## RuSrGe3 (P63/mmc, hexagonal)
r²SCAN+rVV10 results
E_f: -0.45 eV per atom

## Ni4PtSc5 (P4/mmm, tetragonal)
r²SCAN+rVV10 results
E_f: -0.64 eV per atom

## ZrTiGe (P-62m)
r²SCAN results
E_f: -0.58 eV per atom

## TaCu3SSe3 (R3m, rhombohedral)
HSE06 results
remark: doubtful: it includes the strain energy of another functional's geometry
E_f: -0.69 eV per atom

## AgOF (C2/m)
LDA results
remark: doubtful: it includes the strain energy of another functional's geometry
E_f: -0.64 eV per atom

## Pd6Ge2As (P-62m)
rMS-RPBEl results
remark: doubtful: it includes the strain energy of another functional's geometry
E_f: -0.55 eV per atom

## Sn5Sc3 (P-62m, hexagonal)
PET-OMAD-S (machine-learned potential) results
E_f: -0.47 eV per atom

## InPt2Sc3 (P4/mmm, tetragonal)
r²SCAN+SOC results
remark: doubtful: it includes the strain energy of another functional's geometry
E_f: -1.05 eV per atom